Relaxed structures from a DFT study of an O vacancy near the interface of amorphous La2O3 on amorphous HfO2

They can include metastable forms and reference structures, such as a clean host or a free molecule. Learned potentials proposed many of the starting structures, and made any amorphous part.

A periodic cell (Hf80La72O267, charge +2), relaxed in HSE06:
419
Lattice="11 11 0 -11 11 0 0 0 24.8596" pbc="T T T"
La -8.986 9.161 0.125
La 1.987 9.161 0.112
La 1.25 4.665 0.29
O 4.46 6.16 0.279
O 4.473 17.169 0.31
Hf -1.306 7.099 0.375
O -2.693 13.203 0.434
O 8.331 13.171 0.368
La 1.262 15.673 0.367
Hf -1.314 18.124 0.37
O 0.611 7.358 0.882
La 7.624 10.548 0.919
O -10.232 10.839 0.884
O 0.76 10.835 0.91
O 0.602 18.389 0.882
La -3.382 10.537 0.963
La -6.612 12.94 1.098
La 4.401 12.947 1.121
O 0.355 3.018 1.481
La -3.382 4.342 1.504
O -2.112 8.502 1.477
O 0.339 14.027 1.524
La -3.408 15.401 1.526
O -2.113 19.524 1.477
O -5.063 8.606 1.573
O 5.93 8.605 1.568
O -1.485 16.643 1.748
O -1.478 5.621 1.751
O -8.085 8.541 2.071
O 2.912 8.536 2.057
O 3.737 3.786 2.348
O -4.973 11.619 2.287
O 6.038 11.609 2.268
O 3.704 14.795 2.37
La 4.022 5.987 2.82
La 4.044 16.983 2.855
La 0.767 0.78 2.984
La 0.771 11.788 3.007
O -4.619 5.707 3.053
O -7.736 11.826 3.143
O -4.64 16.747 3.062
La -6.423 9.774 3.226
La 4.574 9.779 3.216
O 3.267 11.822 3.167
La 0.782 7.965 3.315
La 0.78 18.962 3.315
La -3.291 7.684 3.438
La 7.711 7.719 3.447
O -1.517 11.203 3.432
O 9.506 11.173 3.451
O -2.837 3.472 3.567
O -2.866 14.523 3.587
La -0.363 4.274 3.682
La -0.375 15.288 3.712
O 1.587 5.892 3.768
O 1.573 16.885 3.758
La 7.567 12.247 4.027
La -3.437 12.29 4.034
O 0.992 2.58 4.531
O -1.259 7.85 4.49
O -4.415 9.365 4.5
O 6.585 9.393 4.503
O -9.903 9.995 4.478
O 1.077 9.999 4.474
O 0.982 13.587 4.547
La -7.537 13.769 4.52
La 3.462 13.765 4.541
O -1.254 18.845 4.506
O 4.252 4.948 5.004
O -7.129 8.21 5.003
O 3.846 8.266 5.02
O 4.269 15.934 5.026
La -4.422 4.523 5.289
O -5.237 13.299 5.306
O 5.768 13.267 5.276
La -4.449 15.562 5.287
La -1.144 10.076 5.669
La 9.87 10.073 5.674
O -3.682 6.664 5.818
O -3.693 17.689 5.817
O -0.926 4.386 5.856
O -0.933 15.384 5.882
La -8.334 10.519 6.206
La 2.664 10.484 6.209
O -2.587 11.872 6.202
O 8.422 11.858 6.202
La 2.583 6.418 6.287
La 2.583 17.405 6.307
La -5.333 8.258 6.518
La 5.652 8.27 6.538
La -1.409 6.555 6.649
O 0.66 7.612 6.585
O 0.643 18.562 6.627
O -8.183 12.962 6.745
La -1.44 17.544 6.68
O 2.819 12.946 6.756
La 0.486 2.668 6.905
La 0.479 13.64 6.912
O -5.907 10.502 7.116
O 5.085 10.502 7.124
O -10.43 10.904 7.149
O 0.561 10.908 7.141
La -4.448 12.266 7.443
La 6.552 12.256 7.423
O 1.685 4.564 7.632
O 1.681 15.538 7.649
O -1.849 8.805 7.652
O -1.845 19.807 7.673
O 4.319 5.912 7.825
O -7.977 8.835 7.811
O 3.044 8.813 7.84
O 6.44 14.601 7.866
O 4.294 16.889 7.854
O -4.58 14.602 7.96
La 3.91 14.527 8.221
La -7.087 14.559 8.196
La 0.637 8.935 8.51
La 0.645 19.93 8.502
O -1.462 5.826 8.954
O -1.521 16.806 8.99
O -5.129 8.14 9.082
O 5.881 8.172 9.091
O 0.317 2.484 9.349
O 0.277 13.466 9.35
La -6.657 10.049 9.357
La 4.342 10.074 9.381
O -6.523 12.431 9.546
O 4.513 12.443 9.517
La -3.384 4.728 9.555
O -3.66 11.183 9.578
O 7.363 11.205 9.584
La -2.984 8.94 9.651
La 8.017 8.967 9.659
La -3.422 15.727 9.652
La 0.633 16.013 9.837
La 0.645 5.036 9.858
La 3.991 6.754 9.898
O 1.705 7.148 9.944
La 4.016 17.695 9.924
O 1.73 18.118 9.938
O -8.927 10.424 10.013
O 2.063 10.409 10.007
La -1.383 11.945 10.242
La 9.662 11.946 10.241
O 2.909 4.109 10.268
O 2.838 15.01 10.292
O -0.782 9.612 10.384
O -0.779 20.603 10.397
O -2.527 2.951 10.578
La 2.045 12.533 10.608
La -8.904 12.557 10.602
O -2.53 13.963 10.618
O 5.773 15.111 11.146
La 6.195 12.799 11.294
La -4.866 12.731 11.365
O -5.198 14.983 11.385
O -7.079 8.625 11.516
O 3.892 8.664 11.534
La 1.341 8.811 11.72
La 1.338 19.82 11.688
O -2.966 5.554 11.936
O -2.904 16.488 12.084
O 0.028 1.432 12.153
O 4.541 6.024 12.191
O -3.445 9.218 12.162
O 7.514 9.274 12.224
O -0.01 12.447 12.168
O 0.951 4.608 12.347
O -0.172 7.057 12.3
O -7.256 12.65 12.334
O 3.731 12.66 12.302
O 0.948 15.656 12.343
O 4.417 16.947 12.283
O -0.196 18.105 12.315
O -2.643 11.997 12.395
O 8.401 11.998 12.419
La 3.262 4.021 12.63
La 3.181 14.949 12.654
La -1.595 3.266 12.846
Hf -4.695 5.093 12.855
La -1.647 14.291 12.869
Hf -4.658 16.066 13.022
La -2.275 7.462 13.069
La -2.292 18.52 13.088
O 1.861 10.604 13.229
Hf -6.745 7.748 13.274
Hf 4.282 7.759 13.284
O -9.132 10.528 13.26
O 7.089 14.211 13.357
O 2.311 7.347 13.475
O 2.272 18.435 13.499
O -4.765 7.125 13.642
Hf -3.231 10.591 13.557
Hf 7.706 10.658 13.611
O -5.098 11.577 13.642
O 5.895 11.72 13.584
O 6.28 7.147 13.688
O -3.895 14.197 13.717
Hf 0.784 17.132 13.733
Hf 0.775 6.096 13.757
Hf 0.237 0.508 13.956
Hf -7.406 11.448 13.99
Hf 3.614 11.488 13.972
Hf 0.254 11.557 13.957
O -1.226 9.951 14.072
O 9.714 9.993 14.086
O 4.306 9.568 14.349
O 1.749 1.865 14.438
O -6.677 9.484 14.424
O 1.69 13.001 14.422
O -6.031 15.582 14.44
O 5.2 15.393 14.499
O -0.446 4.595 14.661
O -0.445 15.652 14.665
O -0.836 2.022 14.838
O 2.24 4.837 14.82
O -0.9 13.049 14.845
O 2.316 15.898 14.799
O -3.082 5.813 14.875
O -0.652 7.288 14.967
Hf 6.252 13.344 14.989
O -3.144 16.754 15.028
O -0.655 18.341 14.986
O -6.766 12.983 15.095
O 4.217 13.014 15.093
Hf -4.72 13.05 15.204
O -3.352 8.884 15.348
O -6.593 7.031 15.419
O 4.442 7.256 15.45
O 7.623 9.005 15.386
O -3.197 11.564 15.47
O 7.648 11.765 15.548
Hf 0.98 3.296 15.564
Hf 1.01 14.417 15.632
Hf -4.476 7.039 15.714
Hf 6.5 7.154 15.756
Hf -1.255 8.915 16.034
O -8.112 10.85 16.017
O 2.74 10.912 15.974
O -2.977 3.261 16.105
Hf 3.928 4.755 16.112
O -0.019 10.918 16.138
Hf 4.011 15.792 16.103
Hf -1.243 20.065 16.056
O 0.076 21.861 16.09
Hf -1.55 5.472 16.186
Hf -1.438 16.722 16.163
Hf -7.137 8.939 16.357
Hf 3.968 9.167 16.363
O 5.206 11.129 16.519
O -5.487 11.502 16.626
Hf -1.552 12.384 16.672
O -3.173 13.726 16.656
O 2.668 3.285 16.77
Hf 9.301 12.523 16.754
O 2.728 14.352 16.779
O 0.306 5.82 16.941
O 5.365 14.066 16.907
O -5.721 14.207 16.9
O 0.445 16.703 16.913
Hf -4.148 10.165 16.986
O -2.281 7.231 17.055
O -5.287 8.458 17.109
Hf 6.858 10.297 17.071
O -2.207 18.365 17.088
O 2.164 19.299 17.138
O -0.236 2.96 17.185
O -5.082 5.572 17.197
O 2.266 8.414 17.204
O 5.78 8.521 17.216
Hf -7.249 12.548 17.189
Hf 3.744 12.539 17.193
O -0.216 13.909 17.196
O -5.131 16.677 17.178
O -2.219 10.414 17.45
O 8.854 10.465 17.418
O 3.312 6.01 17.583
Hf -9.522 10.317 17.57
Hf 1.461 10.337 17.578
O 3.372 17.006 17.628
O -0.159 8.97 17.768
O -0.145 19.992 17.777
Hf 7.065 14.687 17.862
Hf -4.075 14.968 17.877
O -2.29 15.975 17.934
O -2.266 4.889 18.041
O -9.124 12.282 18.11
O 1.833 12.35 18.101
O -7.404 10.165 18.222
O 7.837 12.803 18.204
Hf 1.427 6.593 18.287
O 3.508 10.346 18.276
Hf 1.464 17.557 18.33
Hf 4.781 6.289 18.943
O -1.243 12.173 18.903
O -0.874 1.077 18.977
O 1.469 4.547 19.024
Hf -6.146 6.234 18.974
O -4.66 10.239 18.967
O 6.29 10.322 19.018
Hf 0.639 2.669 19.111
Hf 0.628 13.704 19.142
O 1.465 15.523 19.058
Hf -2.059 6.509 19.2
O -6.399 12.623 19.154
O 4.623 12.7 19.169
Hf -2.078 17.57 19.192
O -2.481 8.489 19.288
O 8.513 8.531 19.292
Hf -1.201 10.044 19.314
Hf 9.891 10.037 19.338
O -4.121 6.511 19.624
O -10.041 10.311 19.596
O 0.793 10.504 19.592
O -3.871 13.986 19.577
O -4.132 17.495 19.566
O -0.099 6.947 19.691
O -6.317 15.497 19.702
O -0.11 17.955 19.667
Hf -6.479 10.714 19.907
O 7.06 14.432 19.871
O 4.487 15.547 19.853
Hf 4.494 10.8 19.951
O 2.84 6.593 20.062
O -6.18 7.943 20.086
O 4.816 7.949 20.097
O 2.787 17.624 20.103
Hf -4.274 8.576 20.203
Hf 6.697 8.622 20.166
O -0.991 3.266 20.305
Hf 8.466 12.873 20.35
O -0.963 14.254 20.407
Hf -2.446 12.83 20.609
O 1.78 2.628 20.818
Hf 2.456 4.682 20.829
O 8.562 10.803 20.809
Hf -5.691 13.776 20.765
Hf 5.298 13.837 20.808
O -2.401 10.793 20.893
O 1.771 13.627 20.857
Hf 2.485 15.672 20.877
O 3.129 9.636 21.074
O -7.792 9.645 21.166
O -1.896 5.838 21.291
O -0.633 9.086 21.251
O -1.902 16.86 21.285
O -0.616 20.124 21.274
O 5.746 9.942 21.421
O -5.186 9.971 21.403
O 0.7 5.206 21.525
Hf -9.725 9.942 21.494
Hf 1.219 9.96 21.459
O 0.691 16.226 21.535
O -6.794 12.055 21.64
O 6.747 12.681 21.645
O 4.151 12.04 21.677
O -4.221 12.739 21.724
O -3.37 7.924 21.845
O 7.596 7.948 21.804
Hf -7.345 7.636 21.865
Hf 3.648 7.672 21.853
Hf -0.145 7.024 21.952
O -7.193 14.517 21.965
Hf -0.148 18.035 21.952
O 3.782 14.491 22.057
O -4.804 15.263 22.241
Hf -0.85 4.03 22.273
O 6.159 15.23 22.335
O -1.881 2.204 22.407
O 1.576 8.123 22.409
Hf -0.807 15.069 22.353
O 1.582 19.116 22.441
Hf -3.599 5.923 22.526
Hf 8.613 9.571 22.547
O -1.836 13.196 22.525
Hf -3.591 16.959 22.527
O 3.043 5.853 22.57
Hf -2.374 9.54 22.619
O 3.041 16.837 22.61
O -5.573 6.684 22.699
O 5.426 6.696 22.697
O 1.124 11.424 22.708
O -9.858 11.455 22.678
Hf -8.463 13.02 22.78
Hf 2.521 13.004 22.832
Hf -5.95 10.716 23.131
Hf 5.042 10.725 23.147
O 0.688 3.117 23.355
O -2.558 4.387 23.435
O -1.211 8.096 23.42
O 0.694 14.118 23.416
O -2.557 15.408 23.448
O -1.283 19.06 23.38
Hf 7.304 13.567 23.511
Hf 4.563 4.79 23.575
O 4.131 8.833 23.642
Hf -3.715 13.594 23.593
Hf 4.555 15.761 23.65
O -0.358 5.734 23.668
O -6.839 8.826 23.655
O -0.336 16.745 23.691
O -4.249 9.439 23.849
O 6.732 9.445 23.84
O -1.895 10.744 24.033
O 9.121 10.723 23.987
O -7.582 11.592 24.104
O 3.412 11.59 24.15
O -4.905 11.981 24.239
O 6.102 11.992 24.218
O 3.13 3.396 24.318
O 3.114 14.391 24.391
O -3.533 6.623 24.463
O -3.552 17.633 24.478
La -0.473 1.426 24.569
La -0.486 12.434 24.637
Hf -5.269 7.745 24.661
Hf 5.714 7.753 24.658
O 5.896 14.624 24.804
O -5.106 14.654 24.762

A periodic cell (Hf80La72O267, charge +1, net moment 1 μB), relaxed in HSE06:
419
Lattice="11 11 0 -11 11 0 0 0 24.8596" pbc="T T T"
La -9.003 9.161 0.129
La 1.971 9.174 0.098
La 1.209 4.677 0.294
O 4.425 6.16 0.289
O 4.444 17.161 0.292
Hf -1.314 7.11 0.354
O -2.717 13.188 0.433
O 8.304 13.183 0.362
La 1.248 15.668 0.352
Hf -1.315 18.125 0.377
O 0.595 7.38 0.872
La -3.404 10.527 0.935
La 7.596 10.539 0.911
O -10.245 10.843 0.875
O 0.745 10.847 0.894
O 0.59 18.396 0.901
La -6.614 12.93 1.108
La 4.399 12.945 1.109
O 0.341 3.012 1.488
La -3.382 4.349 1.475
O -2.142 8.5 1.454
O 0.334 14.023 1.517
La -3.415 15.398 1.513
O -2.146 19.524 1.461
O -5.082 8.591 1.567
O 5.907 8.601 1.569
O -1.462 5.606 1.704
O -1.495 16.638 1.743
O -8.086 8.542 2.075
O 2.894 8.574 2.052
O -4.966 11.598 2.291
O 6.037 11.607 2.272
O -7.196 14.769 2.38
O 3.728 14.79 2.362
La 4.029 5.969 2.84
La 4.043 16.976 2.837
La 0.786 0.785 2.974
O -4.611 5.707 3.042
La 0.797 11.782 2.996
O -7.723 11.824 3.113
O 3.282 11.831 3.146
O -4.627 16.738 3.067
La -6.42 9.773 3.23
La 4.57 9.778 3.221
La 0.812 7.959 3.325
La -3.288 7.692 3.427
La 7.71 7.717 3.434
O -1.477 11.192 3.431
O 9.526 11.189 3.442
La 0.82 18.957 3.357
O -2.828 3.485 3.546
O -2.84 14.521 3.574
La -0.349 4.263 3.676
O 1.598 5.865 3.717
La -0.363 15.272 3.699
O 1.593 16.86 3.741
La -3.396 12.285 3.999
La 7.595 12.254 4.007
O 1.024 2.581 4.521
O -1.25 7.857 4.464
O -4.416 9.347 4.506
O 6.588 9.383 4.509
O -9.881 10.014 4.471
O 1.114 10.002 4.472
O 1.013 13.582 4.534
La -7.5 13.742 4.535
La 3.491 13.76 4.538
O -1.254 18.864 4.474
O 4.271 4.94 5.027
O -7.146 8.234 5.025
O 3.865 8.227 5.011
O 4.29 15.951 5.012
La -4.404 4.529 5.246
O -5.2 13.282 5.267
O 5.797 13.285 5.26
La -4.424 15.543 5.282
La -1.115 10.072 5.674
La 9.892 10.08 5.681
O -3.667 6.653 5.807
O -3.67 17.668 5.819
O -0.903 4.378 5.851
O -0.903 15.38 5.875
La -8.332 10.433 6.228
La 2.666 10.445 6.226
O -2.563 11.863 6.168
O 8.444 11.87 6.18
La 2.617 6.391 6.328
La 2.616 17.385 6.329
O 0.688 7.617 6.534
La -5.316 8.236 6.533
La 5.681 8.251 6.533
O 0.692 18.625 6.524
La -1.385 6.554 6.615
La -1.389 17.564 6.623
O -8.137 12.932 6.733
O 2.864 12.936 6.733
La 0.546 2.633 6.89
La 0.545 13.631 6.901
O -5.923 10.459 7.12
O 5.072 10.467 7.126
O -10.406 10.853 7.164
O 0.589 10.856 7.157
La -4.439 12.236 7.393
La 6.562 12.238 7.398
O 1.705 4.534 7.646
O -1.857 8.816 7.652
O 1.707 15.535 7.653
O -1.853 19.82 7.656
O -7.943 8.711 7.849
O 3.054 8.72 7.84
O 4.318 5.846 7.887
O 4.32 16.842 7.885
O -4.536 14.533 7.972
O 6.46 14.519 7.989
La -7.085 14.508 8.266
La 3.919 14.505 8.278
La 0.646 8.854 8.526
La 0.646 19.852 8.527
O -1.391 5.942 8.904
O -1.397 16.953 8.913
O -5.084 8.153 9.09
O 5.913 8.155 9.096
O 0.481 2.381 9.299
O 0.488 13.373 9.306
La -6.647 9.978 9.362
La 4.351 9.98 9.366
O -3.582 11.269 9.509
O 7.416 11.267 9.508
La -3.288 4.801 9.572
O -6.551 12.372 9.565
O 4.443 12.369 9.576
La -3.285 15.8 9.576
La -2.948 8.991 9.657
La 8.052 8.995 9.66
La 0.57 4.926 9.875
La 0.573 15.925 9.877
La 3.954 17.656 9.946
La 3.956 6.655 9.953
O 1.687 7.096 10.003
O -8.909 10.326 10.01
O 2.09 10.326 10.015
O 1.683 18.092 10.002
La -1.296 12.013 10.185
La 9.697 12.016 10.183
O 2.877 4.055 10.349
O -0.76 9.643 10.368
O 2.873 15.049 10.355
O -0.76 20.646 10.367
O -1.895 14.35 10.541
O -1.903 3.351 10.552
La -8.88 12.441 10.668
La 2.126 12.441 10.683
O -5.122 15.08 11.129
O 5.871 15.088 11.119
La -4.902 12.777 11.285
La 6.102 12.786 11.294
O -7.086 8.595 11.544
O 3.915 8.591 11.554
La 1.309 8.846 11.748
La 1.304 19.847 11.743
O -3.132 5.89 11.786
O -3.107 16.853 11.814
O -2.669 12.183 12.12
O 8.325 12.174 12.121
O 0.066 1.36 12.19
O 0.07 12.368 12.195
O 4.416 5.903 12.311
O -3.369 9.518 12.312
O 7.633 9.513 12.318
O 4.409 16.906 12.303
O 0.904 4.665 12.386
O -0.233 7.137 12.37
O -7.193 12.664 12.363
O 3.816 12.672 12.377
O 0.904 15.668 12.387
O -0.231 18.139 12.369
La 3.124 3.947 12.715
La 3.125 14.95 12.727
Hf -4.661 5.132 12.808
Hf -4.656 16.119 12.822
La -1.427 3.249 12.864
La -1.429 14.267 12.855
La -2.349 7.66 13.113
La -2.345 18.658 13.113
O -9.005 10.697 13.22
O 2.006 10.706 13.221
Hf -6.774 7.707 13.297
Hf 4.229 7.705 13.308
O 7.174 14.305 13.349
O -3.824 14.291 13.37
O 2.23 7.459 13.537
O 2.228 18.47 13.534
Hf -2.987 10.964 13.591
Hf 8.005 10.964 13.602
O -5.012 11.752 13.572
O 5.995 11.762 13.581
O -4.784 7.172 13.666
O 6.226 7.167 13.668
Hf 0.724 6.166 13.787
Hf 0.73 17.169 13.786
Hf -7.182 11.365 13.977
Hf 3.834 11.374 13.991
Hf 0.36 0.571 14.09
O -1.176 9.898 14.115
O 9.826 9.885 14.11
Hf 0.378 11.586 14.092
O -6.615 9.438 14.408
O 4.38 9.436 14.425
O -1.454 1.517 14.527
O -1.434 12.546 14.531
O -5.81 15.351 14.471
O 5.195 15.366 14.47
O 1.309 2.248 14.602
O 1.336 13.258 14.604
O -0.431 4.576 14.71
O -0.422 15.585 14.713
O 2.366 5.004 14.849
O -3.098 5.862 14.887
Hf -4.757 13.411 14.948
O 2.371 16.014 14.851
O -3.1 16.843 14.91
O -0.673 7.267 15.037
Hf 6.268 13.448 14.958
O -0.679 18.261 15.036
O -6.828 12.959 15.075
O 4.191 12.962 15.095
O -6.578 7.048 15.454
O 4.431 7.038 15.455
O -3.346 8.916 15.461
O 7.643 8.928 15.463
O -3.533 11.734 15.637
Hf -4.493 7.103 15.733
Hf 6.517 7.113 15.731
O 7.459 11.731 15.658
Hf 1.096 3.678 15.934
O -8.299 10.854 15.911
O 2.7 10.864 15.917
Hf 1.115 14.69 15.935
O -2.973 3.262 16.059
Hf 4.073 4.882 16.082
Hf -1.272 8.962 16.07
O -2.989 14.227 16.097
Hf 4.097 15.891 16.103
Hf -1.279 19.97 16.074
Hf -1.572 5.513 16.159
O -0.032 10.995 16.164
O 10.958 10.987 16.168
Hf -1.538 16.545 16.166
Hf -7.083 9.089 16.398
Hf 3.915 9.104 16.418
O -5.901 10.997 16.493
O 5.099 10.99 16.523
Hf 9.246 12.441 16.642
Hf -1.738 12.463 16.612
O 2.881 3.411 16.841
O 0.43 5.635 16.878
O -5.564 13.984 16.875
O 5.441 14.021 16.877
O 2.893 14.434 16.851
O 0.445 16.662 16.891
Hf -4.197 10.217 17.006
Hf 6.815 10.224 17.038
O -2.201 7.24 17.11
O -0.334 13.915 17.14
O -2.217 18.242 17.112
O -0.319 2.867 17.159
O -5.084 5.574 17.19
O -5.281 8.426 17.202
O 2.196 8.376 17.214
O 5.722 8.424 17.212
Hf -7.248 12.508 17.166
Hf 3.758 12.529 17.173
O -5.068 16.549 17.178
O 2.2 19.358 17.181
O 8.81 10.442 17.444
O -2.221 10.483 17.42
O 3.361 6.025 17.622
Hf -9.568 10.343 17.558
Hf 1.425 10.376 17.566
O 3.344 17.035 17.64
O -0.179 9.025 17.787
Hf -3.927 14.751 17.785
O -0.16 19.964 17.759
Hf 7.112 14.656 17.854
O -2.26 4.909 18.021
O -9.159 12.356 18.047
O 1.816 12.41 18.017
O -2.249 15.904 18.028
O 7.92 12.823 18.214
Hf 1.452 6.558 18.302
O -7.526 10.272 18.262
O 3.444 10.328 18.278
Hf 1.447 17.616 18.308
O 1.443 4.487 19.005
Hf -6.163 6.248 18.965
Hf 4.834 6.234 18.97
O -4.728 10.296 18.982
O 6.235 10.283 18.991
O -1.17 12.177 19.004
O 1.399 15.49 19.021
O -6.411 12.641 19.142
O 4.609 12.683 19.146
O -0.878 1.033 19.18
Hf 0.569 2.615 19.166
Hf -2.094 6.541 19.182
Hf 0.547 13.652 19.163
Hf -2.095 17.535 19.203
O -2.522 8.531 19.264
O 8.477 8.503 19.273
Hf -1.215 10.084 19.308
Hf 9.856 10.003 19.355
O -4.146 6.525 19.619
O -0.116 6.927 19.63
O -10.061 10.285 19.586
O 0.804 10.54 19.591
O -4.143 17.489 19.614
O -3.914 14.058 19.659
O -0.129 17.957 19.666
O -6.466 15.503 19.803
O 4.457 15.555 19.841
Hf -6.531 10.748 19.929
Hf 4.46 10.786 19.943
O 7.03 14.413 19.862
O 2.763 6.593 20.061
O -6.219 7.938 20.09
O 4.796 7.903 20.103
O 2.724 17.627 20.086
Hf -4.315 8.606 20.177
Hf 6.679 8.616 20.175
O -1.056 3.299 20.308
Hf 8.445 12.848 20.36
O -1.021 14.289 20.415
Hf -2.492 12.842 20.582
O 1.732 2.602 20.837
Hf 2.45 4.654 20.816
O 8.47 10.736 20.812
O 1.714 13.602 20.837
Hf -5.723 13.78 20.779
Hf 5.27 13.837 20.788
Hf 2.439 15.66 20.827
O -2.458 10.786 20.883
O 3.104 9.615 21.06
O -0.649 9.084 21.217
O -7.829 9.642 21.176
O -1.915 5.864 21.288
O -1.918 16.862 21.316
O -0.645 20.114 21.277
O 5.698 9.93 21.411
O -5.236 9.962 21.406
Hf 1.199 9.957 21.448
O 0.672 5.196 21.503
Hf -9.757 9.94 21.493
O 0.665 16.213 21.534
O -6.838 12.049 21.64
O 6.706 12.673 21.648
O 4.114 12.032 21.659
O -4.269 12.713 21.74
Hf 3.615 7.656 21.845
O -3.413 7.936 21.819
O 7.566 7.94 21.821
Hf -0.16 7.012 21.93
Hf -7.377 7.634 21.859
O -7.237 14.487 22.007
O 3.736 14.484 22.025
Hf -0.165 18.024 21.955
Hf -0.875 4.031 22.265
O 6.126 15.231 22.311
O -4.841 15.252 22.256
O -1.901 2.189 22.409
O 1.551 8.119 22.407
Hf -0.845 15.065 22.354
O 1.556 19.117 22.448
Hf -3.628 5.932 22.502
O -1.877 13.195 22.513
Hf -3.624 16.951 22.534
O 3.016 5.835 22.56
Hf -2.399 9.537 22.59
Hf 8.585 9.555 22.557
O 3.015 16.828 22.581
O -5.602 6.683 22.691
O 5.393 6.685 22.709
O -9.893 11.445 22.689
O 1.104 11.412 22.708
Hf -8.502 13.013 22.813
Hf 2.492 12.999 22.822
Hf -5.975 10.713 23.13
Hf 5.017 10.724 23.136
O 0.657 3.116 23.364
O -2.589 4.388 23.409
O -1.235 8.087 23.388
O 0.668 14.108 23.408
O -1.295 19.051 23.386
Hf 7.275 13.567 23.499
O -2.588 15.403 23.463
Hf 4.527 4.779 23.591
O 4.105 8.831 23.633
Hf -3.745 13.584 23.587
Hf 4.525 15.759 23.62
O -0.372 5.736 23.655
O -6.865 8.822 23.654
O -0.347 16.738 23.701
O -4.276 9.434 23.837
O 6.7 9.443 23.836
O -1.912 10.734 24.011
O 9.094 10.721 23.99
O -7.606 11.588 24.109
O 3.392 11.59 24.138
O 6.079 11.989 24.216
O -4.931 11.972 24.251
O 3.092 3.397 24.357
O -3.556 6.621 24.442
O 3.097 14.385 24.375
O -3.585 17.628 24.481
La -0.504 1.423 24.574
La -0.513 12.429 24.63
Hf -5.293 7.738 24.651
Hf 5.682 7.747 24.656
O -5.13 14.648 24.766
O 5.879 14.63 24.782
